DFT results

According to r2SCAN+rVV10 with HSE06 band edges, Pm-3m SrTl(111) on R-3 CrCl3(0001) (remark: this method failed a lab check: a barrier's change between two metals on one substrate) has an n-SBH of 1.05 eV and a p-SBH of 2.86 eV.

According to r2SCAN+rVV10, FeCo (110) on an orthorhombic SrZrO3 (001) substrate has a shortest distance across the interface of 2.08 angstrom and an interface dipole Δ of 2.28 eV.

At the r²SCAN level, Bi3Tc on amorphous Al2O3 (remark: a learned potential made the glass; this method failed a lab check: effective work function on HfO₂) shows a Φ_m,eff of 4.273 eV.

According to r2SCAN with HSE06 band edges, the Pd/Cd2SeTe (110) interface (remark: this method failed a lab check: a barrier's change between two contacts on one III–V crystal; this method failed a lab check: a barrier's change between two nitrides or other such compounds on Si or Ge) has an n-SBH of 0.06 eV and a p-SBH of 1.04 eV.

According to r²SCAN, cobalt containing dissolved zirconium at 450 kelvin has an intergranular segregation free energy of -1.234 eV, a grain boundary segregation energy for the lowest-energy site of -1.815 eV and a ΔV per solute atom of 10.293 Å³.

According to r²SCAN, substitutional P on Ge or Si sites at the Si0.5Ge0.5/Si(001) interface (areal density 1.69 × 10¹⁴ cm⁻²) (remark: the alloy is an ordered stand-in) has an interfacial segregation energy (Si bulk reference) of 0.00 eV, a segregation energy from bulk Si0.5Ge0.5 of -0.13 eV and an E(impurity in Si0.5Ge0.5) − E(impurity in Si) of 0.13 eV.

According to HSE06 with spin–orbit coupling, GaSb/In0.5Ga0.5As0.75Sb0.25 on GaSb(001) has an electron barrier from GaSb into In0.5Ga0.5As0.75Sb0.25 of -0.702 eV, a hole barrier from GaSb into In0.5Ga0.5As0.75Sb0.25 of 0.278 eV, a calculated E_g(GaSb) of 0.589 eV and a calculated E_g(In0.5Ga0.5As0.75Sb0.25) of 0.165 eV.

At the r2SCAN+rVV10 with HSE06 band edges level, a TiC (100) contact to tetragonal PbTiO3 (210) (remark: this method failed a lab check: a barrier's change between two metals on one substrate) shows an n-SBH of 1.26 eV and a p-SBH of 1.59 eV.